With evGW0@r2SCAN, we obtain for ZrGeO4 (I4_1md, no. 109) a theoretical E_g^dir of 4.158 eV.